- In2SiGeO7 (Cm, no. 8): PBE mean electron effective mass 0.30 electron masses
- GaAlO3 (Cm, no. 8), (001)-plane biaxial strain: -1%: PBEsol mean electron effective mass 0.32 electron masses
- InGaAl2N4 (P-42m, no. 111), +1.6% uniaxial deformation along [001]: WC mean electron effective mass 0.20 electron masses
- Mg2TiSiO6 (R3, no. 146), (10-10)-plane biaxial strain: +0.8%: r2SCAN mean electron effective mass 2.40 electron masses
- AgCdVO4 (Pnma, no. 62), -1.2% uniaxial deformation along [001]: LAK mean electron effective mass 0.94 electron masses
- defect chalcopyrite HgGa2Se4, -0.75% uniaxial deformation along [001]: PBE mean electron effective mass 0.11 electron masses
- Rb2Zn3N2Te (P6/mmm, no. 191): LDA mean electron effective mass 0.21 electron masses
- Zn3P2O8 (C2/c, no. 15): PBEsol mean electron effective mass 0.44 electron masses
- HgBe3S2Se2 (Pmm2, no. 25): PBEsol+D3(BJ) mean electron effective mass 0.23 electron masses
- ordered Zr0.25Hf0.75O2 (C222, no. 21): PBEsol mean electron effective mass 0.61 electron masses
- SnHfSiO6 (P2, no. 3): LDA mean electron effective mass 0.73 electron masses
- ordered AlP0.75As0.25 (Amm2, no. 38), in the Ga4P3As lattice: LDA mean electron effective mass 0.29 electron masses